Simulation summary

formula & space group & case & functional & remark & result \\
\hline
tetragonal dititanium nitride & P4₂/mnm, tetragonal & O bound to the Ti vacancy, O neighboring 5 Ti and 2 N, vacancy creation included, reference states: O₂(g) for added O, elemental titanium for removed Ti & PBEsol on rescaled r2SCAN geometries & not checked against measurements & solution energy (without zero-point energy) -0.60 eV; solution energy (with zero-point energy from r2SCAN) -0.57 eV \\
hydrogenated amorphous carbon (a-C:H) with 36% H (modelled as C96H54) & - & one NO molecule, at one cell's lowest site, centred 2.64 Å from the nearest atom of the undisturbed glass, closest contact N to H 2.37 Å & r2SCAN+rVV10 & not checked against measurements; the glass is a bond-switching model; the search can miss sites where the gas takes an electron or reacts & solution energy (from the free gas, negative if bound) -0.38 eV; zero-point correction to the solution energy 0.02 eV \\